Calculated properties

Q: What does r2SCAN give for the (100) facet of CuPd₆Fe₂ [#69] (7.8 Å thick film)?
A: The net magnetic moment μ is 0.95 μ_B/atom.

Q: What does HISS give for the (100) facet of NbNaK₂Se₄ [#121] (15.9 Å thick film) (remark: doubtful: the cells may differ in a second way, such as a distortion that only some of them made, so their differences needn't come from the stated change)?
A: The EA is 3.69 eV.

Q: What does r2SCAN give for the (110) facet of GaAuZr [#62] (3.4 Å thick film)?
A: The calculated electronic band gap is 0.00 eV.

Q: What does PBEsol give for neutral antisite Sn on the Cu sublattice (site 1 of 4) in Sn₅Cu₄Au₂Pd [#156] (36-atom cell, μ_i = μ_i(pure element)) (remark: doubtful)?
A: The E_form is 1.01 eV.

Q: What does PBEsol give for MoPt5 [P-62m]?
A: The DOS within ~0.4 eV of E_F is 1.028 states/eV per atom.

Task: estimate the PBEsol result for the (001) facet of MnKO₄ [#62] (11.1 Å thick film).
Answer: EA 5.60 eV

Task: estimate the OFR2 result for RhMoNbTa [#216].
Answer: DOS within ~0.4 eV of E_F 0.904 states/eV per atom

Q: What does r2SCAN give for Ga₂FeLa₈ [#2]?
A: The lattice constant a is 5.436 Å, the unit-cell parameter b is 6.783 Å and the c lattice constant is 9.666 Å.

Task: estimate the HSE06 result for ZnAuPd₂ [#123].
Answer: DOS within ~0.4 eV of E_F 0.197 states/eV per atom

Task: estimate the BEEF-vdW result for the (010) facet of Mo₃Ti [#71] (4.4 Å thick film).
Answer: work function φ 4.55 eV

Task: estimate the r2SCAN result for the (010) facet of RbFrO₄ [#12] (4.3 Å thick film).
Answer: work function φ 3.65 eV

Task: estimate the r2SCAN result for the (101̄0) facet of Cu₂NiPd [#166] (6.0 Å thick film) (remark: doubtful).
Answer: γ_surf 1.80 J m⁻²

Q: What does optB86b-vdW give for In3Ga4AsSb6 [P1] (remark: doubtful: the k-points may have missed a band edge, or a crossing of bands)?
A: The calculated energy gap between occupied and unoccupied states is 0.086 eV.

Q: What does PBEsol give for a neutral N monovacancy (site 5 of 6) in NbTi₄HfN₆ [#156] (48-atom cell, μ_i = μ_i(pure element))?
A: The E_form is 2.17 eV.

Task: estimate the PBEsol result for the (112̄0) facet of Al₄GaN₂As₃ [#160] (3.7 Å thick film) (remark: doubtful: the cells may differ in a second way, such as a distortion that only some of them made, so their differences needn't come from the stated change).
Answer: EA 3.71 eV

Task: estimate the MACE-MPA-0+D3(BJ) (machine-learned potential) result for BiSbSeTe2 [Cm].
Answer: shear modulus (VRH average) 18.01 GPa, Young's modulus E in the Hill approximation 46.02 GPa and Poisson's ratio ν_H in the Hill approximation 0.278

Task: estimate the LDA result for the (010) facet of BiSnAu₂In [#12] (6.7 Å thick film).
Answer: work function φ 4.44 eV

Task: estimate the SevenNet-l3i5 (machine-learned potential) result for the (010) surface of LaTaN2O [Pbcm] (8.4 Å film).
Answer: γ_surf 1.24 J m⁻²

Task: estimate the r2SCAN+D3(BJ) result for Ti₂CF₂ [#164].
Answer: lattice constant a 3.034 Å, c lattice constant 6.924 Å, calculated density 4.384 g/cc, nearest-neighbor distance averaged over all atoms 2.107 Å and average layer-to-layer distance 6.924 Å

Q: What does PET-OMat-S (machine-learned potential) give for ZnIr₂Cr [#123]?
A: The B_0 is 230 GPa.

Q: What does r2SCAN give for a neutral Mn monovacancy in ZnMnZr₂ [#123] (cell size N_atoms = 32)?
A: The DOS within ~0.4 eV of E_F is 0.757 states/eV per atom.

Task: estimate the r2SCAN result for a Ge-on-C substitution in Ti₃SiCN [#164] (substituted fraction x = 1/8).
Answer: energy of substitution 4.64 eV

Task: estimate the r2SCAN result for the (100) facet of InSrN [#129] (5.8 Å thick film).
Answer: ionisation energy 3.55 eV

Q: What does PBEsol give for BiCaTeSeBr [#12]?
A: The hole effective mass (harmonic mean over directions) is 1.659 mₑ and the CaBiSe₂Br–CaBiTe₂Br mixing energy (C2/m endmembers as reference) is 0.841 meV per atom.

Task: estimate the r2SCAN result for a Bi-on-W substitution (11-fold site) in Al₄W [#1] (substituted fraction x = 1/6).
Answer: lattice constant a 5.266 Å, unit-cell parameter b 5.321 Å, c lattice constant 9.331 Å, average distance from the dopant site to its 11 nearest neighbors 2.995 Å and volume change per atom 4.431 %

Task: estimate the PBEsol result for the (100) facet of Sn₃CuAu₂ [#12] (6.5 Å thick film).
Answer: γ_surf 0.94 J m⁻²

Task: estimate the HSE06 result for the (101̄0) facet of CuBaO₂ [#152] (11.4 Å thick film).
Answer: work function φ 3.87 eV

Task: estimate the r2SCAN0 result for Ba3Au2Zn2As4 [P-3m1].
Answer: calculated largest E_g near the Fermi energy 0.585 eV and calculated energy gap between occupied and unoccupied states 0.585 eV

Task: estimate the r2SCAN+SOC result for Ag substituting for In in ZnIn2 [Fm-3m] (1 in 16).
Answer: energy of substitution 0.21 eV

Q: What does HSE06 give for the (010) surface of K2AgAuS2 [C2/m] (9.5 Å film)?
A: The γ_surf is 0.17 J m⁻².

Task: estimate the HSE06 result for the (112̄0) facet of TaLiO₂ [#194] (7.2 Å thick film).
Answer: calculated electronic band gap 0.65 eV

Task: estimate the r2SCAN result for W₃V₃Ge₂ [#155].
Answer: DOS within ~0.2 eV of E_F 0.384 states/eV per atom